Crystal, Symmetry, System, Theory, Valence band maximum below the vacuum level [eV]
NiTi2O5(001), Cmcm, "outermost layer NiO, subsurface O, from the bulk band edges", DFT-HSE06, 5.88
Ba7Pd(BO3)6(11-20), R-3, "outermost layer a half-occupied layer of Ba2O2, subsurface Ba, from the bulk band edges", DFT-r2SCAN, 3.86
Y4N2Te2Se(001), C2/m, "outermost layer Te, subsurface Y, from the bulk band edges", DFT-HSE06, 5.71
YSc5N6(111), C2/m, "outermost layer Sc2N2, subsurface Sc2N2, from the bulk band edges", DFT-r2SCAN, 3.86
nitratine (sodium nitrate), -, "(0001)-oriented surface, outermost layer a half-occupied layer of Na, subsurface NO3, from the bulk band edges", DFT-HSE06, 7.20
C11H10Cl2CuIN2S2(010), P-1, "outermost layer HCl, subsurface H, from the bulk band edges", r2SCAN+rVV10, 4.78
Ga4SnSb2Se(001), I-42m, "outermost layer a half-occupied layer of Ga, subsurface 2 Sb, from the bulk band edges", DFT-HSE06, 4.62
NaCl-type cesium fluoride(110), -, "outermost layer a half-occupied layer of CsF, subsurface CsF, from the bulk band edges", DFT-HSE06, 6.77